Computed values

When a Co-for-Hf substitution in CuInHfS4 [Imma] is calculated with r2SCAN with HSE06 band edges, the unpaired electrons (charge -1) is 0.00 and the unpaired electrons (charge -2) is 3.

We ran HSE06 hybrid DFT on Mn interstitial migration in indium phosphide (InP) (zinc-blende, q = +2, unpaired electrons: 5) and found that its migration barrier (in all three dimensions) is 0.93 eV.

When a Mg-for-Al substitution in Al2SiO5 [Pnnm] (site multiplicity 4, Wyckoff letter e, coordinates 0 0 0.24) is calculated with r2SCAN with HSE06 band edges (remark: further charges may be stable), the transition level above valence band (0/-1) is 2.25 eV and the transition level below conduction band (0/-1) is 4.57 eV.

We ran r2SCAN with HSE06 band edges on a Mg-for-Cu substitution in Cu6Zn3Sn3Se4S8 [Cm] (Wyckoff position 4b at (0.34, 0.24, 0.67), most favourable chemical potential limit for the defect) and found that its formation energy with Fermi level in mid gap is 0.55 eV.

We ran r2SCAN meta-GGA on a random alloy of La1.5Dy0.5O3 [Ia-3] and found that its energy of formation is -3.7 eV per atom.

When the (11-20) facet of Y3Zr3CuTe2 [P-62m] (top layer Y, then 2 Zr) is calculated with r2SCAN meta-GGA, the work function is 2.8 eV.

When a N vacancy in Ca4MgSi2N6 [Fddd] (crystallographic site 16f, atomic coordinates (0.12, 0.49, 0.12)) is calculated with r2SCAN with HSE06 band edges, the transition level above valence band (0/-1) is 3.44 eV and the transition level below conduction band (0/-1) is 0.21 eV.

When migration of the O vacancy in titanium dioxide (TiO2) (rutile, q = +2) is calculated with CCSD(T) embedded in RPA+ (remark: not checked against measurements), the migration barrier (one hop, over the shortest distance, 2.54 Å) is 0.79 eV.